Simulation summary

| compound | symmetry | functional | net spin moment [μ_B/atom] |
|---|---|---|---|
| AlWCo4 | #216 | PBE | 0.21 |